Relaxed structures from a DFT study of a Si vacancy near the interface of Al2O3 on Si(001)

They can include metastable forms and reference structures, such as a clean host or a free molecule. Learned potentials proposed many of the starting structures, and made any amorphous part.

A periodic cell (Al54H4O93Si103, charge -3, net moment 1 μB), relaxed in r2SCAN:
254
Lattice="10.8885 0 0 0 10.8885 0 0.0498 0.3116 31.9149" pbc="T T T"
O 4.105 7.035 0.102
Si 6.09 10.398 0.544
Si 8.42 2.524 0.628
Si 0.285 5.201 0.592
Si 5.175 5.869 0.564
Si 10.744 0.384 0.73
Si 2.623 3.158 0.698
Si 3.104 8.203 0.699
Si 7.787 8.708 0.654
Si 1.431 6.918 1.8
Si 6.878 6.907 1.866
Si 9.525 9.644 1.91
Si 7.031 1.244 1.992
Si 1.491 1.533 1.966
Si 9.681 4.004 2.029
Si 4.179 4.287 2.006
Si 4.358 9.645 1.984
Si 2.878 0.114 3.217
Si 5.607 2.788 3.196
Si 8.283 5.516 3.204
Si 0.101 8.297 3.166
Si 2.756 5.629 3.305
Si 5.589 8.243 3.363
Si 8.479 0.121 3.553
Si 0.071 2.598 3.551
Si 1.248 9.876 4.519
Si 4.168 1.525 4.599
Si 6.988 4.108 4.612
Si 1.413 4.226 4.625
Si 9.592 6.966 4.568
Si 4.105 6.985 4.662
Si 6.926 9.64 4.673
Si 10.317 0.825 5.322
Si 5.53 5.552 5.935
Si 2.672 8.445 5.906
Si 5.526 0.165 5.974
Si 8.435 2.681 5.991
Si 2.779 2.886 5.974
Si 0.04 5.605 5.963
Si 8.263 8.31 6.02
Si 1.198 1.537 7.114
Si 9.598 9.923 7.109
Si 6.858 1.57 7.347
Si 4.125 4.269 7.308
Si 9.537 4.268 7.339
Si 1.377 7.042 7.294
Si 6.835 6.962 7.319
Si 4.071 9.734 7.298
Si 2.631 0.226 8.562
Si 2.756 5.657 8.646
Si 10.89 8.49 8.556
Si 8.215 0.168 8.661
Si 0.044 2.917 8.661
Si 5.46 2.927 8.679
Si 8.194 5.642 8.696
Si 5.451 8.356 8.653
Si 4.044 1.55 9.956
Si 9.56 1.551 10.049
Si 1.391 4.292 10.012
Si 4.12 6.984 10.043
Si 9.557 7.097 9.965
Si 1.365 9.739 10.019
Si 6.842 9.709 10.016
Si 6.838 4.269 10.051
Si 5.471 0.227 11.308
Si 0.022 5.704 11.312
Si 0.019 0.19 11.441
Si 2.727 2.897 11.359
Si 8.168 2.895 11.416
Si 5.523 5.652 11.422
Si 2.73 8.35 11.369
Si 8.195 8.37 11.411
Si 4.159 9.729 12.639
Si 4.147 4.216 12.678
Si 9.525 4.357 12.668
Si 6.798 1.525 12.803
Si 1.389 1.569 12.795
Si 1.36 6.99 12.755
Si 6.897 7.006 12.836
Si 9.51 9.731 12.831
Si 2.841 0.146 14.028
Si 10.83 3.003 14.014
Si 2.797 5.566 13.971
Si 10.867 8.325 14.148
Si 5.512 8.461 14.064
Si 8.126 0.203 14.249
Si 5.436 2.894 14.152
Si 8.26 5.614 14.206
Si 4.14 7.007 15.234
Si 1.432 4.229 15.342
Si 1.444 9.707 15.354
Si 4.086 1.501 15.544
Si 9.485 1.718 15.493
Si 6.822 4.226 15.524
Si 9.588 6.982 15.673
Si 6.754 9.717 15.691
Si 0.457 0.648 16.37
Si 2.139 2.314 16.515
Si 5.68 5.943 16.617
Si 2.668 8.162 16.595
Si 0.515 5.846 16.727
Si 7.948 2.756 17.019
Si 7.953 8.129 17.006
Si 5.589 0.457 17.051
O 1.572 7.048 17.186
O 6.825 6.941 17.319
O 6.961 1.409 17.517
H 4.88 5.407 17.74
H 0.136 0.357 17.808
O 3.578 8.737 17.8
O 2.168 2.395 18.203
O 0.425 5.079 18.195
O 8.487 8.769 18.402
O 8.282 3.347 18.477
O 5.205 0.385 18.726
Al 1.596 0.87 19.212
Al 1.055 3.639 19.198
O 1.473 10.044 19.305
Al 7.011 0.897 19.377
Al 3.71 8.28 19.449
O 8.774 0.612 19.608
O 2.492 4.682 19.598
O 5.407 7.615 19.64
O 0.342 2.068 19.686
Al 1.145 6.06 19.717
O 5.418 4.691 19.839
O 7.915 5.609 19.871
Al 8.635 9.642 19.93
Al 6.253 6.156 20.032
O 2.235 7.483 20.019
Al 7.628 3.77 20.129
O 10.679 7.218 20.1
O 6.578 2.29 20.326
O 6.904 10.181 20.348
Al 4.428 0.228 20.387
Al 0.845 8.787 20.36
O 2.878 1.068 20.472
Al 9.834 1.601 20.62
Al 3.895 4.424 20.571
O 0.264 4.689 20.561
Al 9.116 6.628 20.704
O 4.266 9.422 20.695
O 10.149 9.622 20.829
Al 6.002 8.736 20.969
O 8.067 8.099 21.098
O 9.068 3.131 21.17
O 4.123 3.033 21.638
O 6.116 6.578 21.805
O 5.206 0.73 21.925
Al 2.794 1.895 22.036
O 3.406 5.486 22.015
O 10.601 0.929 22.052
Al 5.844 2.492 22.065
O 6.925 4.04 22.074
Al 10.435 4.424 22.13
O 1.367 9.205 22.131
O 9.083 5.687 22.242
O 1.509 3.109 22.373
Al 10.633 10.031 22.528
O 6.193 9.126 22.744
Al 4.657 6.446 22.762
O 7.363 1.653 22.913
Al 8.204 8.425 22.896
Al 6.655 10.92 22.9
Al 8.322 3.106 22.973
Al 2.174 4.628 22.981
O 0.719 5.589 23.065
Al 7.22 5.562 23.105
O 9.991 8.286 23.204
O 2.171 0.894 23.336
O 3.977 7.94 23.278
O 8.336 10.197 23.267
Al 2.423 8.751 23.419
Al 0.426 1.808 23.514
O 10.067 3.165 23.453
O 5.297 2.716 23.99
O 5.48 5.556 24.013
Al 10.899 6.966 23.965
O 7.645 7.139 23.977
O 7.953 4.333 24.321
Al 4.98 9.164 24.288
O 10.737 10.811 24.254
O 2.991 4.095 24.428
O 5.734 10.816 24.509
O 1.464 7.822 24.591
Al 4.744 4.187 24.727
O 3.206 9.756 24.715
Al 9.12 10.478 24.851
Al 2.148 0.435 25.094
Al 5.081 1.409 25.113
O 1.046 2.048 25.305
O 10.254 6.125 25.378
Al 8.876 5.027 25.614
O 3.449 1.557 25.727
Al 7.396 7.657 25.672
O 5.703 8.275 25.669
O 8.54 9.039 25.717
Al 2.315 3.156 25.885
O 8.556 0.614 26.193
Al 1.988 8.405 26.222
O 1.433 10.192 26.439
O 4.477 4.315 26.508
O 1.849 4.911 26.523
O 7.726 6.068 26.462
O 5.88 1.999 26.591
O 9.872 4.185 26.839
O 3.464 7.413 26.795
Al 0.286 5.7 26.945
Al 3.373 5.671 27.105
Al 7.361 1.354 27.21
O 0.79 7.486 27.198
Al 5.188 8.081 27.45
Al 8.227 9.72 27.389
Al 4.722 2.835 27.715
O 7.263 8.244 27.692
O 2.728 2.886 27.783
Al 0.417 10.82 27.773
Al 9.681 2.939 28.036
O 9.937 9.681 27.967
O 7.966 2.613 28.231
Al 7.626 6.541 28.199
O 7.059 10.854 28.225
O 5.657 6.505 28.281
O 10.615 1.47 28.358
O 4.715 9.397 28.423
Al 10.639 8.093 28.508
O 9.447 6.837 28.566
O 0.54 5.192 28.712
O 4.431 1.315 28.793
O 3.321 5.251 28.889
O 1.815 10.89 28.934
Al 2.7 1.502 28.977
O 5.609 3.742 28.984
Al 1.913 4.163 29.029
Al 5.476 10.728 29.182
O 7.973 5.174 29.311
Al 5.015 5.37 29.457
Al 7.284 3.598 29.609
O 9.939 3.474 29.706
Al 9.825 5.358 29.678
O 1.643 2.62 29.941
O 0.58 8.546 29.889
Al 10.843 2.015 30.251
Al 1.433 9.893 30.402
O 5.799 10.944 30.872
O 5.594 5.507 31.047
O 0.432 0.367 31.053
O 7.592 3.137 31.221
O 10.29 5.901 31.247
H 8.222 8.639 31.166
O 2.72 9.529 31.426
H 3.494 2.884 31.505
O 9.826 1.927 31.888
O 1.575 4.53 31.899

A periodic cell (Al54H4O93Si103, charge -3, net moment 1 μB), relaxed in r2SCAN:
254
Lattice="10.8885 0 0 0 10.8885 0 0.0498 0.3116 31.9149" pbc="T T T"
H 2.848 2.021 0.117
O 3.979 6.991 0.115
O 1.261 4.024 0.211
Si 5.942 10.387 0.497
Si 8.309 2.563 0.588
Si 5.043 5.821 0.57
Si 7.662 8.707 0.62
Si 0.085 5.106 0.741
Si 2.983 8.144 0.743
Si 10.665 0.428 0.781
Si 2.259 3.003 1.085
Si 6.835 1.272 1.841
Si 6.745 6.931 1.846
Si 9.437 9.642 1.847
Si 1.323 6.855 1.86
Si 4.014 4.24 2.01
Si 4.24 9.64 1.986
Si 9.473 3.901 2.168
Si 1.03 1.506 2.449
Si 2.785 0.126 3.25
Si 5.502 2.801 3.159
Si 8.166 5.573 3.157
Si 0.011 8.296 3.172
Si 8.335 0.24 3.335
Si 2.651 5.573 3.389
Si 5.544 8.299 3.377
Si 10.009 1.949 4.053
Si 6.837 4.22 4.543
Si 4.134 1.518 4.603
Si 1.232 4.081 4.563
Si 9.552 6.934 4.561
Si 1.407 9.646 4.576
Si 4.098 6.947 4.652
Si 6.949 9.703 4.651
Si 0.06 0.309 5.749
Si 8.395 2.913 5.743
Si 2.767 2.923 5.936
Si 0.09 5.606 5.933
Si 5.498 5.579 5.944
Si 5.54 0.177 5.958
Si 2.77 8.333 5.981
Si 8.273 8.323 5.984
Si 6.99 1.572 7.21
Si 9.665 9.784 7.217
Si 1.433 1.505 7.27
Si 4.155 4.234 7.306
Si 9.588 4.267 7.276
Si 1.417 6.978 7.328
Si 6.876 6.952 7.306
Si 4.151 9.704 7.315
Si 8.283 0.184 8.626
Si 0.064 2.881 8.632
Si 5.58 2.905 8.61
Si 0.087 8.409 8.634
Si 2.787 0.173 8.669
Si 2.804 5.606 8.665
Si 8.249 5.612 8.669
Si 5.515 8.327 8.664
Si 4.192 1.543 9.969
Si 1.428 4.245 10.003
Si 6.894 4.254 10.033
Si 4.165 6.96 10.046
Si 9.608 7.039 9.987
Si 6.913 9.704 9.992
Si 9.609 1.536 10.051
Si 1.431 9.712 10.062
Si 5.565 0.206 11.327
Si 2.798 2.869 11.337
Si 0.076 5.657 11.323
Si 0.07 0.176 11.447
Si 8.217 2.883 11.412
Si 5.574 5.631 11.412
Si 2.79 8.319 11.393
Si 8.252 8.354 11.398
Si 4.223 9.713 12.641
Si 4.195 4.2 12.669
Si 9.575 4.331 12.676
Si 6.866 1.511 12.816
Si 1.452 1.552 12.786
Si 1.411 6.958 12.761
Si 6.945 6.993 12.823
Si 9.56 9.712 12.827
Si 10.889 2.981 14.011
Si 2.85 5.543 13.976
Si 2.895 11.018 14.023
Si 5.483 2.88 14.143
Si 0.026 8.304 14.139
Si 5.565 8.443 14.065
Si 8.308 5.604 14.197
Si 8.187 0.184 14.257
Si 4.187 6.993 15.233
Si 1.477 4.215 15.344
Si 1.489 9.691 15.34
Si 4.128 1.495 15.538
Si 9.54 1.703 15.496
Si 6.867 4.219 15.51
Si 9.628 6.973 15.666
Si 6.799 9.707 15.691
Si 0.509 0.631 16.367
Si 2.181 2.304 16.517
Si 5.728 5.93 16.611
Si 2.707 8.15 16.585
Si 0.552 5.837 16.718
Si 5.625 0.455 17.045
Si 7.989 2.752 17.01
Si 7.993 8.12 17.005
O 1.613 7.035 17.178
O 6.87 6.929 17.315
O 6.996 1.408 17.507
H 4.931 5.383 17.731
H 0.184 0.334 17.803
O 3.607 8.741 17.789
O 2.2 2.393 18.203
O 0.441 5.077 18.186
O 8.525 8.765 18.398
O 8.311 3.355 18.465
O 5.229 0.395 18.715
Al 1.619 0.872 19.21
Al 1.079 3.644 19.191
O 1.506 10.044 19.301
Al 7.033 0.908 19.371
Al 3.73 8.291 19.44
O 8.796 0.623 19.598
O 2.513 4.693 19.58
O 5.431 7.629 19.617
O 0.363 2.073 19.674
Al 1.166 6.067 19.706
O 5.433 4.705 19.829
O 7.933 5.622 19.858
Al 8.657 9.653 19.92
Al 6.27 6.169 20.017
O 2.257 7.49 20.01
Al 7.653 3.783 20.115
O 10.699 7.224 20.09
O 6.601 2.306 20.312
O 6.925 10.189 20.329
Al 4.449 0.236 20.377
Al 0.866 8.793 20.355
O 2.899 1.073 20.468
Al 9.852 1.616 20.61
Al 3.911 4.438 20.559
O 0.292 4.696 20.556
Al 9.13 6.647 20.693
O 4.29 9.43 20.685
O 10.172 9.633 20.815
Al 6.027 8.742 20.956
O 8.083 8.115 21.089
O 9.085 3.147 21.157
O 4.139 3.045 21.619
O 6.125 6.603 21.787
O 5.231 0.745 21.908
O 10.613 0.943 22.044
Al 2.813 1.908 22.027
O 3.418 5.501 22.001
Al 5.86 2.51 22.051
O 6.942 4.059 22.064
Al 10.443 4.446 22.118
O 1.38 9.212 22.125
O 9.093 5.703 22.227
O 1.53 3.124 22.364
Al 10.647 10.043 22.518
Al 4.667 6.47 22.745
O 6.214 9.141 22.733
O 7.374 1.675 22.909
Al 8.212 8.444 22.889
Al 6.672 10.938 22.892
Al 8.335 3.126 22.967
Al 2.178 4.652 22.965
O 0.724 5.612 23.058
Al 7.231 5.579 23.097
O 10 8.302 23.191
O 8.356 10.22 23.248
O 2.182 0.907 23.322
O 3.982 7.961 23.264
O 10.081 3.186 23.436
Al 2.426 8.766 23.423
Al 0.442 1.83 23.494
O 5.291 2.738 23.963
O 5.489 5.573 23.991
Al 10.904 6.988 23.963
O 7.657 7.152 23.965
O 10.761 10.816 24.246
O 7.968 4.354 24.317
Al 4.983 9.184 24.272
O 2.983 4.141 24.427
O 5.736 10.835 24.49
O 1.462 7.848 24.598
Al 4.743 4.21 24.704
O 3.207 9.775 24.71
Al 9.139 10.493 24.837
Al 2.143 0.453 25.086
Al 5.079 1.43 25.087
O 1.044 2.071 25.28
O 10.257 6.158 25.38
Al 8.882 5.051 25.617
O 5.708 8.283 25.638
O 3.448 1.584 25.696
Al 7.403 7.677 25.66
O 8.545 9.056 25.692
Al 2.309 3.173 25.864
O 8.544 0.626 26.166
Al 1.983 8.444 26.231
O 4.48 4.349 26.48
O 7.734 6.096 26.463
O 1.445 10.233 26.458
O 5.878 2.031 26.558
O 1.834 4.929 26.559
O 9.886 4.222 26.844
O 3.46 7.438 26.762
Al 0.271 5.75 26.96
Al 3.382 5.704 27.072
Al 7.36 1.389 27.179
O 0.779 7.535 27.217
Al 5.185 8.109 27.413
Al 8.217 9.765 27.357
O 2.721 2.903 27.734
Al 4.714 2.864 27.677
O 7.255 8.284 27.664
Al 0.424 10.859 27.8
O 9.923 9.734 27.933
Al 9.695 2.973 28.044
O 7.974 2.658 28.178
Al 7.619 6.586 28.199
O 7.042 10.895 28.199
O 5.654 6.551 28.276
O 4.679 9.448 28.329
O 10.643 1.522 28.364
Al 10.61 8.155 28.515
O 9.425 6.895 28.604
O 0.518 5.263 28.733
O 4.42 1.363 28.761
O 3.317 5.289 28.847
O 5.596 3.784 28.934
Al 1.902 4.211 28.908
Al 2.693 1.559 28.977
O 1.816 10.941 28.974
Al 5.439 10.757 29.12
O 7.955 5.211 29.302
Al 5 5.402 29.435
Al 7.268 3.628 29.546
O 9.932 3.522 29.709
Al 9.803 5.401 29.718
O 1.675 2.728 29.915
O 0.486 8.676 29.908
Al 10.874 2.124 30.317
Al 1.396 9.975 30.453
O 5.664 10.899 30.824
O 5.513 5.501 31.049
O 0.497 0.506 31.131
O 7.537 3.106 31.13
H 8.1 8.648 31.131
O 10.2 5.864 31.332
O 2.635 9.488 31.477
O 9.768 1.972 31.905

A periodic cell (Al54H4O93Si103, charge -2), relaxed in r2SCAN:
254
Lattice="10.8885 0 0 0 10.8885 0 0.0498 0.3116 31.9149" pbc="T T T"
H 2.878 2.031 0.104
O 3.984 6.99 0.113
O 1.276 4.03 0.206
Si 5.948 10.385 0.492
Si 8.312 2.552 0.59
Si 5.048 5.821 0.569
Si 7.668 8.707 0.614
Si 0.097 5.102 0.741
Si 2.989 8.144 0.737
Si 10.668 0.42 0.776
Si 2.275 3.003 1.071
Si 6.835 1.267 1.84
Si 6.753 6.93 1.838
Si 9.437 9.642 1.846
Si 1.327 6.857 1.853
Si 4.02 4.243 2.008
Si 4.248 9.637 1.979
Si 9.479 3.894 2.171
Si 1.047 1.499 2.427
Si 2.793 0.123 3.237
Si 5.505 2.801 3.152
Si 8.17 5.57 3.154
Si 0.012 8.295 3.163
Si 8.344 0.249 3.332
Si 2.649 5.572 3.381
Si 5.551 8.297 3.369
Si 10.025 1.984 4.024
Si 6.836 4.222 4.537
Si 4.137 1.517 4.591
Si 1.23 4.077 4.557
Si 4.097 6.949 4.64
Si 9.555 6.933 4.553
Si 1.408 9.65 4.561
Si 6.955 9.707 4.64
Si 0.06 0.321 5.726
Si 8.394 2.912 5.729
Si 5.542 0.177 5.944
Si 2.768 2.92 5.923
Si 0.088 5.604 5.923
Si 5.496 5.582 5.93
Si 2.768 8.335 5.965
Si 8.276 8.324 5.971
Si 6.99 1.575 7.193
Si 9.669 9.789 7.196
Si 1.433 1.504 7.254
Si 4.154 4.235 7.29
Si 9.585 4.265 7.262
Si 1.418 6.978 7.311
Si 6.877 6.952 7.29
Si 4.152 9.704 7.298
Si 8.283 0.183 8.604
Si 0.063 2.879 8.613
Si 5.579 2.905 8.591
Si 2.804 5.606 8.647
Si 5.514 8.326 8.646
Si 0.086 8.409 8.614
Si 2.787 0.171 8.651
Si 8.248 5.611 8.653
Si 4.191 1.543 9.947
Si 9.607 1.532 10.03
Si 1.427 4.244 9.98
Si 6.893 4.252 10.015
Si 4.165 6.96 10.027
Si 9.608 7.036 9.966
Si 1.431 9.709 10.042
Si 6.911 9.705 9.971
Si 5.563 0.206 11.309
Si 2.8 2.87 11.319
Si 0.075 5.654 11.306
Si 0.065 0.17 11.429
Si 8.219 2.882 11.396
Si 5.572 5.629 11.395
Si 2.791 8.321 11.377
Si 8.25 8.352 11.379
Si 4.221 9.718 12.628
Si 4.195 4.201 12.656
Si 9.578 4.326 12.663
Si 1.411 6.957 12.74
Si 1.449 1.548 12.757
Si 6.866 1.509 12.796
Si 6.941 6.993 12.805
Si 9.556 9.708 12.809
Si 10.885 2.974 14.015
Si 2.853 5.545 13.974
Si 2.891 11.019 14.025
Si 5.485 2.885 14.135
Si 10.909 8.3 14.133
Si 5.562 8.446 14.063
Si 8.183 0.173 14.244
Si 8.307 5.598 14.193
Si 4.183 6.997 15.233
Si 1.474 4.22 15.341
Si 1.474 9.695 15.337
Si 4.131 1.5 15.538
Si 9.534 1.686 15.491
Si 6.863 4.219 15.513
Si 9.626 6.969 15.661
Si 6.798 9.705 15.692
Si 0.502 0.633 16.381
Si 2.189 2.315 16.551
Si 5.719 5.927 16.623
Si 2.702 8.157 16.595
Si 0.545 5.829 16.735
Si 7.985 2.748 17.028
Si 7.998 8.122 17.013
Si 5.614 0.451 17.073
O 1.604 7.036 17.154
O 6.872 6.931 17.289
O 6.989 1.402 17.507
H 4.926 5.384 17.746
H 0.199 0.356 17.819
O 3.607 8.736 17.795
O 2.196 2.382 18.224
O 0.45 5.066 18.193
O 8.533 8.765 18.397
O 8.31 3.356 18.474
O 5.209 0.4 18.725
Al 1.065 3.644 19.232
Al 1.615 0.87 19.258
O 1.502 10.044 19.295
Al 7.032 0.902 19.395
Al 3.739 8.281 19.45
O 8.793 0.62 19.606
O 2.502 4.685 19.605
O 5.439 7.624 19.613
O 0.351 2.069 19.684
Al 1.163 6.065 19.738
O 5.417 4.709 19.833
O 7.929 5.62 19.867
Al 8.656 9.644 19.932
Al 6.265 6.162 20.043
O 2.256 7.487 20.005
Al 7.655 3.781 20.141
O 10.697 7.224 20.098
O 6.597 2.307 20.317
O 6.918 10.174 20.311
Al 4.444 0.229 20.405
Al 0.866 8.794 20.365
O 2.895 1.069 20.497
Al 9.844 1.608 20.631
Al 3.906 4.439 20.583
O 0.266 4.699 20.562
Al 9.132 6.637 20.712
O 4.291 9.42 20.692
O 10.175 9.635 20.817
Al 6.031 8.731 20.97
O 8.087 8.112 21.096
O 9.083 3.139 21.169
O 4.139 3.041 21.632
O 6.119 6.613 21.799
O 5.243 0.739 21.917
O 10.621 0.938 22.049
O 3.416 5.505 22.014
Al 2.801 1.924 22.05
Al 5.859 2.508 22.069
O 6.941 4.06 22.067
Al 10.454 4.437 22.143
O 1.382 9.214 22.129
O 9.094 5.692 22.24
O 1.52 3.144 22.358
Al 10.642 10.039 22.528
O 6.22 9.144 22.74
Al 4.665 6.471 22.765
O 7.378 1.675 22.915
Al 8.211 8.444 22.903
Al 6.677 10.938 22.913
Al 8.336 3.126 22.984
Al 2.178 4.658 22.985
O 0.725 5.619 23.066
Al 7.231 5.577 23.115
O 10.001 8.301 23.194
O 8.363 10.221 23.249
O 2.173 0.922 23.339
O 3.982 7.965 23.273
Al 2.428 8.773 23.434
Al 0.429 1.809 23.526
O 10.08 3.175 23.453
O 5.294 2.734 23.97
O 5.491 5.565 23.999
Al 10.905 6.992 23.98
O 7.657 7.15 23.975
O 7.967 4.351 24.326
Al 4.983 9.188 24.285
O 10.753 10.825 24.251
O 2.986 4.128 24.433
O 5.747 10.835 24.505
O 1.462 7.857 24.608
Al 4.745 4.204 24.719
O 3.217 9.793 24.702
Al 9.134 10.499 24.847
Al 2.157 0.456 25.104
Al 5.085 1.429 25.102
O 1.045 2.066 25.302
O 10.254 6.156 25.388
Al 8.88 5.049 25.629
O 5.704 8.278 25.644
O 3.455 1.588 25.711
Al 7.4 7.676 25.673
O 8.539 9.061 25.695
Al 2.306 3.177 25.882
O 8.548 0.635 26.17
Al 1.974 8.435 26.251
O 4.474 4.347 26.49
O 7.73 6.092 26.47
O 1.447 10.226 26.46
O 5.882 2.036 26.567
O 1.832 4.933 26.554
O 3.454 7.435 26.771
O 9.887 4.219 26.852
Al 0.269 5.742 26.971
Al 3.375 5.701 27.084
Al 7.362 1.389 27.187
O 0.772 7.528 27.228
Al 5.18 8.104 27.42
Al 8.215 9.761 27.366
O 2.715 2.906 27.747
Al 4.712 2.861 27.686
O 7.255 8.278 27.667
Al 0.422 10.856 27.801
O 9.923 9.729 27.938
Al 9.694 2.97 28.051
O 7.974 2.655 28.19
Al 7.617 6.581 28.207
O 7.041 10.891 28.2
O 5.651 6.548 28.282
O 4.676 9.446 28.332
O 10.64 1.516 28.373
Al 10.605 8.15 28.527
O 9.422 6.889 28.614
O 0.519 5.256 28.743
O 4.417 1.359 28.762
O 5.592 3.779 28.943
Al 1.901 4.206 28.938
O 3.313 5.287 28.859
Al 2.69 1.553 28.982
O 1.814 10.934 28.973
Al 5.437 10.755 29.12
O 7.952 5.207 29.31
Al 4.999 5.399 29.441
Al 7.264 3.625 29.554
O 9.932 3.516 29.717
Al 9.799 5.394 29.725
O 1.673 2.715 29.93
O 0.486 8.663 29.92
Al 10.87 2.11 30.312
Al 1.397 9.967 30.451
O 5.668 10.901 30.823
O 0.492 0.494 31.129
O 7.538 3.11 31.14
O 5.519 5.495 31.053
H 8.111 8.648 31.128
O 10.192 5.852 31.344
O 2.641 9.491 31.475
O 9.768 1.963 31.909
